TiN(111) whose next N layer is entirely O, with one O in three carrying H, and with the surface product of O-H* + MoO2Br2 → O-MoO2Br* + HBr, reaction MoO2Br* + H2 → MoHOBr(OH)*, simulation cell cross-section 0.93 nm² by rev-vdW-DF2//r2SCAN+rVV10 (remark: not checked against measurements; other bonds change too; the reference surface relaxed to a lower form) => ΔE, separated reactants → adsorbed products 0.24 eV
amorphous Al2O3 (7.2 OH per nm²) after chemisorption of Mo(PhEt)2 as O-Mo(PhEt)(PhEt·H)* at O-H* sites, with no ligand released, reaction Mo(PhEt)(PhEt·H)* + H2 → MoH(PhEt)* + PhEt·H2, simulation cell cross-section 2.22 nm² by HSE06-D3(BJ)//r2SCAN+rVV10 (remark: not checked against measurements; one patch of a glass that a learned potential made; the slab has a lower form) => ΔE, separated reactants → adsorbed products 0.63 eV, ΔEr for non-interacting reactants going to non-interacting products 1.77 eV, desorption energy of the gaseous by-product 1.15 eV
amorphous HfO2 surface with an OH density of 6.7 nm⁻², reaction O-H* + Si3H8 → O-SiH2(SiH3)* + SiH4, simulation cell cross-section 1.19 nm² by optB88-vdW//r2SCAN+rVV10 (remark: not checked against measurements; one patch of a glass that a learned potential made) => ΔE, separated reactants → adsorbed products -1.65 eV, ΔEr for non-interacting reactants going to non-interacting products -1.12 eV, desorption energy of the gaseous by-product 0.52 eV
bare Ru(0001) slab, reaction C4H7O2* + H2O → nPrCOOH + OH* at a full inhibitor layer of butanoic acid (bound by nPrCOOH → C4H7O2* + ½ H2; 6.3 per nm²), simulation cell cross-section 1.57 nm² by RPBE//r2SCAN+rVV10 (remark: r2SCAN+rVV10 missed its lab check on layers' densities and losses) => ΔE, separated reactants → adsorbed products 1.22 eV, ΔEr for non-interacting reactants going to non-interacting products -0.73 eV, desorption energy of the gaseous by-product -1.95 eV
bare Cu(111), reaction Ru(tmm)(CO)3 → C7H5O3Ru* + H* (by C-H scission; Ru(tmm)(CO)3 = tricarbonyl(trimethylenemethane)ruthenium), 0.88 nm² cell by RPBE//r2SCAN+rVV10 (remark: not checked against measurements) => ΔE, separated reactants → adsorbed products 2.18 eV
amorphous SiO2 surface with an OH density of 4.1 nm⁻², reaction O-H* + Cu(hfac)2 → O-Cu(hfac)* + Hhfac (Cu(hfac)2 = bis(hexafluoroacetylacetonato)copper) at a full inhibitor layer of (dimethylamino)trimethylsilane (bound by SiMe3(NMe2) + H* → SiC3H9* + C2H7N; 2.8 per nm²), less one molecule per cell,, simulation cell cross-section 1.45 nm² by HSE06-D3(BJ)//r2SCAN+rVV10 (remark: not checked against measurements; one patch of a glass that a learned potential made; the slab has a lower form) => ΔE, separated reactants → adsorbed products 0.30 eV, ΔEr for non-interacting reactants going to non-interacting products 0.76 eV
bare W(110) slab, reaction C8H10N* + H2O → PhNMe2 + OH* at a full inhibitor layer of N,N-dimethylaniline (bound by PhNMe2 → C8H10N* + ½ H2; 2.0 per nm²), simulation cell cross-section 1.48 nm² by optB88-vdW//r2SCAN+rVV10 (remark: r2SCAN+rVV10 missed its lab check on layers' densities and losses) => ΔE, separated reactants → adsorbed products -0.30 eV, ΔEr for non-interacting reactants going to non-interacting products 1.06 eV, desorption energy of the gaseous by-product 1.36 eV
(2×1)-reconstructed Si(100) with each dimer capped by one OH and one H (OH groups all on the same side of the row), reaction O-[C3H9Si]* + Hf(NMe2)4 → O-Hf(NMe2)3* + [C3H9Si]NMe2 (Hf(NMe2)4 = tetrakis(dimethylamido)hafnium) at a full inhibitor layer of (dimethylamino)trimethylsilane (bound by SiMe3(NMe2) + H* → SiC3H9* + C2H7N; 3.4 per nm²), less one molecule per cell,, simulation cell cross-section 1.18 nm² by r2SCAN+rVV10 (remark: not checked against measurements) => ΔE, separated reactants → adsorbed products 0.20 eV
amorphous MoO3 with 4.1 OH per nm² (a model of molybdenum's native oxide), reaction O-H* + Ru(cymene)(chd) → O-Ru(cymene)(chd·H)* (Ru(cymene)(chd) = (1,3-cyclohexadiene)(p-cymene)ruthenium), 1.46 nm² cell by optB88-vdW//r2SCAN+rVV10 (remark: not checked against measurements; one patch of a glass that a learned potential made) => reaction energy before product desorption, relative to the separated reactants, with the surface annealed -1.50 eV